First-principles data

Compound  Space group  System  Functional  Remark  Highest zone-center phonon [cm⁻¹]
HfAg5  No. 123  +2% biaxial strain parallel to (001), zero out-of-plane strain  MACE-MPA-0 (machine-learned potential)  without LO-TO splitting  131